Calculated properties

Calculations on monoclinic CdHgZn<sub>2</sub>Te<sub>2</sub>Se<sub>2</sub> (Cm, monoclinic) with PBEsol yield a Hill-averaged shear modulus G<sub>H</sub> of 18.48 GPa, an isotropic Young's modulus in the Voigt–Reuss–Hill (VRH) scheme of 49.40 GPa, a highest zone-center phonon frequency of the computed cell of 208.7 cm^-1, a mixing energy relative to CdHgZn<sub>2</sub>Te<sub>4</sub> and CdHgZn<sub>2</sub>Se<sub>4</sub> in the Cm structure of 11.83 meV atom⁻¹, a ν (Hill average) of 0.336 and an isotropic aggregate V<sub>P</sub> of 3.441 km/s.
With MACE-MPA-0 (machine-learned potential), we obtain for SmSb₂O₄Br (#123) a Hill-averaged shear modulus G<sub>H</sub> of 37.37 GPa, an isotropic Young's modulus in the Voigt–Reuss–Hill (VRH) scheme of 98.29 GPa, an elastic stiffness constant C<sub>11</sub> of 177.8 GPa, an elastic stiffness constant C<sub>12</sub> of 94.55 GPa, an elastic stiffness constant C<sub>13</sub> of 43.99 GPa and an elastic stiffness constant C<sub>33</sub> of 115.7 GPa.
With PBEsol, we obtain for RbAgS (P4/nmm) a Hill-averaged shear modulus G<sub>H</sub> of 14.83 GPa, an isotropic Young's modulus in the Voigt–Reuss–Hill (VRH) scheme of 38.32 GPa, an elastic stiffness constant C<sub>11</sub> of 58.62 GPa, an elastic stiffness constant C<sub>12</sub> of 14.70 GPa and an elastic stiffness constant C<sub>13</sub> of 22.02 GPa.
Calculations on orthorhombic Cs<sub>4</sub>SnPbSb<sub>4</sub> (I222, orthorhombic) with PBEsol yield a Hill-averaged shear modulus G<sub>H</sub> of 4.28 GPa, an isotropic Young's modulus in the Voigt–Reuss–Hill (VRH) scheme of 11.63 GPa, a highest zone-center phonon frequency of the computed cell of 171.0 cm^-1, a mixing energy relative to Cs<sub>2</sub>SnSb<sub>2</sub> and Cs<sub>2</sub>PbSb<sub>2</sub> in the Ibam structure of 0.366 meV atom⁻¹, a ν (Hill average) of 0.358 and an isotropic aggregate V<sub>P</sub> of 2.008 km/s.
With PBEsol, we obtain for rhombohedral magnesium hafnate (R32, rhombohedral) a Hill-averaged shear modulus G<sub>H</sub> of 87.54 GPa, an isotropic Young's modulus in the Voigt–Reuss–Hill (VRH) scheme of 221.0 GPa, an elastic stiffness constant C<sub>11</sub> of 255.5 GPa, an elastic stiffness constant C<sub>12</sub> of 127.2 GPa and an elastic stiffness constant C<sub>13</sub> of 64.40 GPa.
With EAM (force field), we obtain for rhombohedral Ti<sub>3</sub>Mg<sub>2</sub> (R-3m, rhombohedral) a Hill-averaged shear modulus G<sub>H</sub> of 21.49 GPa, an isotropic Young's modulus in the Voigt–Reuss–Hill (VRH) scheme of 60.46 GPa, an elastic stiffness constant C<sub>11</sub> of 171.3 GPa, an elastic stiffness constant C<sub>12</sub> of 85.81 GPa, an elastic stiffness constant C<sub>13</sub> of 63.36 GPa and an elastic stiffness constant C<sub>33</sub> of 206.6 GPa.
Calculations on tetragonal titanium orthosilicate (I-4m2, tetragonal) with AM05 yield a Hill-averaged shear modulus G<sub>H</sub> of 91.66 GPa, an isotropic Young's modulus in the Voigt–Reuss–Hill (VRH) scheme of 240.0 GPa, an elastic stiffness constant C<sub>11</sub> of 388.2 GPa, an elastic stiffness constant C<sub>12</sub> of 120.0 GPa and an elastic stiffness constant C<sub>13</sub> of 146.5 GPa.
Calculations on tetragonal Sc<sub>2</sub>NiAg (P4/mmm, tetragonal) with SevenNet-0 (machine-learned potential) yield a Hill-averaged shear modulus G<sub>H</sub> of 20.79 GPa, an isotropic Young's modulus in the Voigt–Reuss–Hill (VRH) scheme of 57.61 GPa, an elastic stiffness constant C<sub>11</sub> of 113.6 GPa, an elastic stiffness constant C<sub>12</sub> of 66.51 GPa, an elastic stiffness constant C<sub>13</sub> of 71.95 GPa and an elastic stiffness constant C<sub>33</sub> of 105.2 GPa.
Calculations on Tl4H4TeSe3 (P1) with SevenNet-l3i5+D3(BJ) (machine-learned potential) (remark: doubtful) yield a Hill-averaged shear modulus G<sub>H</sub> of 5.23 GPa, an isotropic Young's modulus in the Voigt–Reuss–Hill (VRH) scheme of 14.43 GPa, a highest zone-center phonon frequency of the computed cell of 4060 cm^-1, a mixing energy relative to TlHSe and TlHTe in the P-1 structure of 1.704 meV atom⁻¹, a ν (Hill average) of 0.380 and an isotropic aggregate V<sub>P</sub> of 2.074 km/s.
With PET-OMat-S (machine-learned potential), we obtain for rhombohedral CsKLiSb (R3m, rhombohedral) a Hill-averaged shear modulus G<sub>H</sub> of 3.50 GPa, an isotropic Young's modulus in the Voigt–Reuss–Hill (VRH) scheme of 8.88 GPa, an elastic stiffness constant C<sub>11</sub> of 21.07 GPa, an elastic stiffness constant C<sub>12</sub> of 8.02 GPa, an elastic stiffness constant C<sub>13</sub> of 4.11 GPa and an elastic stiffness constant C<sub>33</sub> of 3.98 GPa.
With r²SCAN, we obtain for Sc4LaBi3O12 (P1) a Hill-averaged shear modulus G<sub>H</sub> of 64.99 GPa, an isotropic Young's modulus in the Voigt–Reuss–Hill (VRH) scheme of 162.9 GPa, a highest zone-center phonon frequency of the computed cell of 682.6 cm^-1, a mixing energy relative to ScBiO<sub>3</sub> and ScLaO<sub>3</sub> in the Cc structure of 5.925 meV atom⁻¹, a ν (Hill average) of 0.253 and an isotropic aggregate V<sub>P</sub> of 5.337 km/s.
Calculations on monoclinic Na<sub>6</sub>AsPS<sub>8</sub> (Pm, monoclinic) with PBEsol yield a Hill-averaged shear modulus G<sub>H</sub> of 5.23 GPa, an isotropic Young's modulus in the Voigt–Reuss–Hill (VRH) scheme of 14.59 GPa, a highest zone-center phonon frequency of the computed cell of 543.8 cm^-1, a mixing energy relative to Na<sub>3</sub>AsS<sub>4</sub> and Na<sub>3</sub>PS<sub>4</sub> in the Pmn21 structure of 0.256 meV atom⁻¹, a ν (Hill average) of 0.396 and an isotropic aggregate V<sub>P</sub> of 3.916 km/s.
With MACE-MPA-0 (machine-learned potential), we obtain for GaGePb (R-3m) a Hill-averaged shear modulus G<sub>H</sub> of 7.76 GPa, an isotropic Young's modulus in the Voigt–Reuss–Hill (VRH) scheme of 21.71 GPa, an elastic stiffness constant C<sub>11</sub> of 37.30 GPa, an elastic stiffness constant C<sub>12</sub> of 29.64 GPa, an elastic stiffness constant C<sub>13</sub> of 35.11 GPa and an elastic stiffness constant C<sub>33</sub> of 70.10 GPa.
Calculations on tetragonal Zr<sub>2</sub>VZn (P4/mmm, tetragonal) with MACE-MPA-0 (machine-learned potential) yield a Hill-averaged shear modulus G<sub>H</sub> of 33.70 GPa, an isotropic Young's modulus in the Voigt–Reuss–Hill (VRH) scheme of 89.39 GPa, an elastic stiffness constant C<sub>11</sub> of 132.5 GPa, an elastic stiffness constant C<sub>12</sub> of 68.69 GPa, an elastic stiffness constant C<sub>13</sub> of 65.38 GPa and an elastic stiffness constant C<sub>33</sub> of 111.6 GPa.
With PET-OMat-S+D3(BJ) (machine-learned potential), we obtain for trigonal TeAsBr (P3m1, trigonal) a Hill-averaged shear modulus G<sub>H</sub> of 14.39 GPa, an isotropic Young's modulus in the Voigt–Reuss–Hill (VRH) scheme of 35.31 GPa, an elastic stiffness constant C<sub>11</sub> of 64.87 GPa, an elastic stiffness constant C<sub>12</sub> of 15.35 GPa, an elastic stiffness constant C<sub>13</sub> of 8.67 GPa and an elastic stiffness constant C<sub>33</sub> of 23.59 GPa.
Calculations on monoclinic MgAu<sub>2</sub>Al (Cm, monoclinic) with PET-OMAD-S (machine-learned potential) yield a Hill-averaged shear modulus G<sub>H</sub> of 29.41 GPa, an isotropic Young's modulus in the Voigt–Reuss–Hill (VRH) scheme of 80.48 GPa, a ν (Hill average) of 0.368, an isotropic aggregate V<sub>P</sub> of 3.573 km/s, a v<sub>t</sub> (polycrystal) of 1.633 km/s and a Debye temperature Θ<sub>D</sub> from the average sound velocity of 214.1 K.
With PET-OMat-S (machine-learned potential), we obtain for orthorhombic GaAl<sub>2</sub>Bi<sub>3</sub> (Pmn2<sub>1</sub>, orthorhombic) a Hill-averaged shear modulus G<sub>H</sub> of 20.69 GPa, an isotropic Young's modulus in the Voigt–Reuss–Hill (VRH) scheme of 52.32 GPa, a ν (Hill average) of 0.264, an isotropic aggregate V<sub>P</sub> of 3.237 km/s, a v<sub>t</sub> (polycrystal) of 1.832 km/s and a Debye temperature Θ<sub>D</sub> from the average sound velocity of 187.8 K.
With PBEsol, we obtain for hexagonal KGaSi (P6<sub>3</sub>/mmc, hexagonal) a Hill-averaged shear modulus G<sub>H</sub> of 26.14 GPa, an isotropic Young's modulus in the Voigt–Reuss–Hill (VRH) scheme of 63.04 GPa, an elastic stiffness constant C<sub>11</sub> of 118.7 GPa, an elastic stiffness constant C<sub>12</sub> of 29.61 GPa and an elastic stiffness constant C<sub>13</sub> of 5.30 GPa.
Calculations on Ag2CuAsO4 (P1) with SevenNet-0 (machine-learned potential) yield a Hill-averaged shear modulus G<sub>H</sub> of 15.04 GPa, an isotropic Young's modulus in the Voigt–Reuss–Hill (VRH) scheme of 41.72 GPa, a ν (Hill average) of 0.387, an isotropic aggregate V<sub>P</sub> of 3.665 km/s, a v<sub>t</sub> (polycrystal) of 1.575 km/s and a Debye temperature Θ<sub>D</sub> from the average sound velocity of 218.2 K.
With PBEsol, we obtain for orthorhombic Mg<sub>4</sub>BeSe<sub>2</sub>Te<sub>3</sub> (Imm2, orthorhombic) a Hill-averaged shear modulus G<sub>H</sub> of 15.69 GPa, an isotropic Young's modulus in the Voigt–Reuss–Hill (VRH) scheme of 42.12 GPa, a ν (Hill average) of 0.342, an isotropic aggregate V<sub>P</sub> of 4.128 km/s and a v<sub>t</sub> (polycrystal) of 2.022 km/s.
With SevenNet-l3i5 (machine-learned potential), we obtain for tetragonal Mg<sub>3</sub>ZnSe<sub>4</sub> (P4/mmm, tetragonal) a Hill-averaged shear modulus G<sub>H</sub> of 33.30 GPa, an isotropic Young's modulus in the Voigt–Reuss–Hill (VRH) scheme of 85.64 GPa, an elastic stiffness constant C<sub>11</sub> of 112.5 GPa, an elastic stiffness constant C<sub>12</sub> of 39.69 GPa, an elastic stiffness constant C<sub>13</sub> of 47.49 GPa and an elastic stiffness constant C<sub>33</sub> of 105.6 GPa.
Calculations on monoclinic lithium platinate (C2/m, monoclinic) with SevenNet-l3i5 (machine-learned potential) yield a Hill-averaged shear modulus G<sub>H</sub> of 42.32 GPa, an isotropic Young's modulus in the Voigt–Reuss–Hill (VRH) scheme of 110.9 GPa, a ν (Hill average) of 0.310, an isotropic aggregate V<sub>P</sub> of 4.577 km/s, a v<sub>t</sub> (polycrystal) of 2.403 km/s and a Debye temperature Θ<sub>D</sub> from the average sound velocity of 375.1 K.
With PET-OMAD-S (machine-learned potential), we obtain for tetragonal ScTiCu<sub>4</sub>ZnAl (P4/mmm, tetragonal) a Hill-averaged shear modulus G<sub>H</sub> of 47.62 GPa, an isotropic Young's modulus in the Voigt–Reuss–Hill (VRH) scheme of 125.9 GPa, an elastic stiffness constant C<sub>11</sub> of 208.2 GPa, an elastic stiffness constant C<sub>12</sub> of 43.16 GPa, an elastic stiffness constant C<sub>13</sub> of 103.1 GPa and an elastic stiffness constant C<sub>33</sub> of 147.5 GPa.
With PET-MAD-S 1.6 (machine-learned potential), we obtain for HfTaNbMo3 (Cmm2) a Hill-averaged shear modulus G<sub>H</sub> of 59.03 GPa, an isotropic Young's modulus in the Voigt–Reuss–Hill (VRH) scheme of 157.2 GPa, a ν (Hill average) of 0.331, an isotropic aggregate V<sub>P</sub> of 4.438 km/s, a v<sub>t</sub> (polycrystal) of 2.229 km/s and a Debye temperature Θ<sub>D</sub> from the average sound velocity of 288.1 K.
Calculations on In2HgTe2 (P21/m) with PET-OMat-S (machine-learned potential) yield a Hill-averaged shear modulus G<sub>H</sub> of 7.00 GPa, an isotropic Young's modulus in the Voigt–Reuss–Hill (VRH) scheme of 18.92 GPa, a ν (Hill average) of 0.352, an isotropic aggregate V<sub>P</sub> of 2.107 km/s, a v<sub>t</sub> (polycrystal) of 1.008 km/s and a Debye temperature Θ<sub>D</sub> from the average sound velocity of 105.1 K.
Calculations on monoclinic AlSbSe<sub>3</sub> (C2/m, monoclinic) with MACE-MPA-0+D3(BJ) (machine-learned potential) yield a Hill-averaged shear modulus G<sub>H</sub> of 10.37 GPa, an isotropic Young's modulus in the Voigt–Reuss–Hill (VRH) scheme of 27.38 GPa and a ν (Hill average) of 0.321.
With PBEsol+D3(BJ)+SOC, we obtain for tetragonal SrLu<sub>2</sub>S<sub>2</sub>H<sub>4</sub> (I4/mmm, tetragonal) a Hill-averaged shear modulus G<sub>H</sub> of 63.33 GPa, an isotropic Young's modulus in the Voigt–Reuss–Hill (VRH) scheme of 151.8 GPa, an elastic stiffness constant C<sub>11</sub> of 173.9 GPa, an elastic stiffness constant C<sub>12</sub> of 38.42 GPa, an elastic stiffness constant C<sub>13</sub> of 49.15 GPa and an elastic stiffness constant C<sub>33</sub> of 135.9 GPa.
With PET-OMAD-S (machine-learned potential), we obtain for orthorhombic Pb<sub>3</sub>ZnSTeSe<sub>2</sub> (Amm2, orthorhombic) a Hill-averaged shear modulus G<sub>H</sub> of 13.06 GPa, an isotropic Young's modulus in the Voigt–Reuss–Hill (VRH) scheme of 34.00 GPa, a highest zone-center phonon frequency of the computed cell of 223.7 cm^-1, a ν (Hill average) of 0.302, an isotropic aggregate V<sub>P</sub> of 2.510 km/s and a v<sub>t</sub> (polycrystal) of 1.337 km/s.
With SevenNet-l3i5 (machine-learned potential), we obtain for Ti4C2GeSn (P-6m2) a Hill-averaged shear modulus G<sub>H</sub> of 63.48 GPa, an isotropic Young's modulus in the Voigt–Reuss–Hill (VRH) scheme of 164.0 GPa, an elastic stiffness constant C<sub>11</sub> of 231.1 GPa, an elastic stiffness constant C<sub>12</sub> of 91.89 GPa, an elastic stiffness constant C<sub>13</sub> of 80.14 GPa and an elastic stiffness constant C<sub>33</sub> of 216.2 GPa.
With SevenNet-0 (machine-learned potential), we obtain for monoclinic Zn<sub>5</sub>S<sub>4</sub>Se (Cm, monoclinic) a Hill-averaged shear modulus G<sub>H</sub> of 28.93 GPa, an isotropic Young's modulus in the Voigt–Reuss–Hill (VRH) scheme of 76.05 GPa, a ν (Hill average) of 0.314, an isotropic aggregate V<sub>P</sub> of 5.013 km/s, a v<sub>t</sub> (polycrystal) of 2.610 km/s and a Debye temperature Θ<sub>D</sub> from the average sound velocity of 315.8 K.
Calculations on monoclinic Ti<sub>3</sub>TaAl<sub>4</sub> (C2/m, monoclinic) with PET-OMAD-S (machine-learned potential) yield a Hill-averaged shear modulus G<sub>H</sub> of 68.09 GPa, an isotropic Young's modulus in the Voigt–Reuss–Hill (VRH) scheme of 170.9 GPa, a ν (Hill average) of 0.255, an isotropic aggregate V<sub>P</sub> of 6.050 km/s, a v<sub>t</sub> (polycrystal) of 3.469 km/s and a Debye temperature Θ<sub>D</sub> from the average sound velocity of 456.6 K.
Calculations on CuAu-ordered copper indium sulfide with LDA yield a Hill-averaged shear modulus G<sub>H</sub> of 28.62 GPa, an isotropic Young's modulus in the Voigt–Reuss–Hill (VRH) scheme of 77.19 GPa, an elastic stiffness constant C<sub>11</sub> of 136.2 GPa, an elastic stiffness constant C<sub>12</sub> of 46.75 GPa, an elastic stiffness constant C<sub>13</sub> of 72.40 GPa and an elastic stiffness constant C<sub>33</sub> of 108.3 GPa.